{"formula": "cesium gadolinium oxide Cs₅GdO₄", "sg": "P1̄", "xc": "r²SCAN", "density [g/cm³]": 5.25, "energy above competing phases [meV/atom]": 8, "cohesive energy [eV/atom]": 3.67}